Calculated properties

formula  case  theory  remark  isotropic hyperfine coupling constant of ¹⁷⁷Hf [MHz]  axial part (A∥ − A$_{iso}$)/2 of the ¹⁷⁷Hf hyperfine tensor [MHz]
ferroelectric orthorhombic HfO$_2$  nitrogen atom occupying an oxygen lattice site complexed with a hydrogen interstitial defect, charge +1, spin 1/2, on the O site with 3 Hf at a mean 2.10 Å, about C1 symmetry, nucleus: Hf with 6 O at 2.03 to 2.25 Å and 1 N at 2.22 Å, 2.22 Å from the atom with the most spin  HSE  this charge is never the stable one; the electron may be partly the host's own; the isotropic part lacks core polarization  -7.49  0.84